| formula | symmetry | system | method | remark | result |
|---|---|---|---|---|---|
| 4H-SiC | P63mc | As on Si's site next to Cl on C's site | HSE06 | As_Si–Cl_C(+4) may not be converged | magnetic moment (q = +4) 0 Bohr magnetons |
| AlN | - | sulfur–nitrogen complex (S_N–N_i) | HSE06 | the host may rearrange around S_N–N_i(+2) | magnetic moment (q = +2) 0 Bohr magnetons |